First-principles data

monoclinic Sb2AsS2 (space group C2/m), free-standing 2D crystal, 2L by DFT-LDA -> ionization potential 4.55 eV
tetragonal K2CdSnS4 (potassium cadmium tin sulfide) (space group I-42m), (001) face, thickness t = 16.8 Å by r2SCAN meta-GGA -> ionization potential 6.04 eV
orthorhombic Rb5Au3O2 (rubidium gold oxide) (space group Pbam), (100) face, thickness t = 14.6 Å by HSE06 hybrid DFT -> ionization potential 3.35 eV
trigonal RhSrO6I (space group P312), (11-20) face, thickness t = 5.2 Å by BEEF-vdW -> ionization potential 5.77 eV
monoclinic RuTl2Cl2Br4 (space group C2/m), (110) face, thickness t = 5.7 Å by r2SCAN meta-GGA -> ionization potential 6.19 eV
trigonal Eu2H3Br (space group P-3m1), (11-20) face, thickness t = 7.9 Å by r2SCAN meta-GGA -> ionization potential 1.94 eV
SnGeIn4Te8 (space group C2/m), sheet, 2 layers by r2SCAN+rVV10 -> ionization potential 5.17 eV
KTlCl4 (space group I41/a), (001) surface, 15.1 Å film by DFT (PBEsol) -> ionization potential 7.66 eV
tetragonal Ag2HgI4 (silver mercury iodide) (space group I-42m), (101) face, thickness t = 17.0 Å by HSE12s -> ionization potential 6.71 eV
tetragonal Mg2CdZnO4 (magnesium cadmium zinc oxide) (space group I-42m), (100) face, thickness t = 11.8 Å by DFT (PBEsol) -> ionization potential 6.11 eV
orthorhombic LaS2, (100) face, thickness t = 4.0 Å by r2SCAN+D3(BJ)-ATM -> ionization potential 6.23 eV
orthorhombic Ca2PN3 (space group Cmce), (001) face, thickness t = 16.8 Å by HSE06 hybrid DFT -> ionization potential 4.71 eV
monoclinic Ga2TeS (space group C2/m), free-standing 2D crystal, thickness 1 layer by r2SCAN+D3(BJ) -> ionization potential 5.75 eV
Eu2O2S (space group P-3m1), (11-20) surface, 7.7 Å film by HSE06 hybrid DFT -> ionization potential 4.84 eV
CaMnF6 (space group C2/m), (010) surface, 11.4 Å film by r2SCAN meta-GGA -> ionization potential 8.31 eV
monoclinic GaI2 (gallium iodide) (space group C2), (100) face, thickness t = 12.4 Å by DFT (PBEsol) -> ionization potential 6.28 eV
ilmenite TiNiO3 (space group R-3), (11-20) face, thickness t = 7.5 Å by r2SCAN+rVV10 (remark: not the ground state) -> ionization potential 6.59 eV
rhombohedral InCdSbSe (space group R3m), (11-20) face, thickness t = 9.0 Å by HSEsol -> ionization potential 5.51 eV
Sr2Ti2Bi2OF2 (space group I4/mmm), (100) surface, 4.1 Å film by DFT-LDA -> ionization potential 3.29 eV
orthorhombic SnO2 (tin oxide) (space group Pnma), (100) face, thickness t = 9.2 Å by HSE06 hybrid DFT -> ionization potential 7.98 eV [experiment: SnO2 (P42/mnm): ionisation energy 8.6 eV]
trigonal TlCdCrCl6 (thallium cadmium chromium chloride) (space group P312), (11-20) face, thickness t = 6.5 Å by DFT (PBEsol) -> ionization potential 6.35 eV
monoclinic Tl3SeF (space group P21/m), (100) face, thickness t = 15.2 Å by DFT (PBEsol) -> ionization potential 3.73 eV
NiO2 (space group R-3m), sheet, 1 layer by LAK -> ionization potential 9.04 eV
PtS2Cl2 (space group C2/m), sheet, 1 layer by rVV10 -> ionization potential 6.99 eV
orthorhombic P4N6O (space group Pnnm), (010) face, thickness t = 3.4 Å by HISS -> ionization potential 7.14 eV
trigonal MgRbSbBr6 (space group P312), (11-20) face, thickness t = 10.6 Å by DFT (PBEsol) -> ionization potential 6.54 eV
Cs2SiH6 (space group Fm-3m), (110) surface, 11.8 Å film by SCAN -> ionization potential 4.45 eV
trigonal CsGeSbBr6 (space group P312), (11-20) face, thickness t = 3.6 Å by DFT (PBEsol) -> ionization potential 6.00 eV
monoclinic K2TeSe3 (space group P21/c), (001) face, thickness t = 12.5 Å by DFT (PBEsol) -> ionization potential 5.30 eV
InGaAs2 (indium gallium arsenide), (110) thin film, ca. 8 Å thick, outermost arsenic exchanged for phosphorus by r2SCAN meta-GGA -> ionization potential 5.39 eV
monoclinic Al3B2P4As (space group Cm), (010) face, thickness t = 3.6 Å by HISS+SOC -> ionization potential 6.31 eV
Rb2ZrCl2I4 (space group C2/m), (001) surface, 6.4 Å film by sX-LDA -> ionization potential 6.53 eV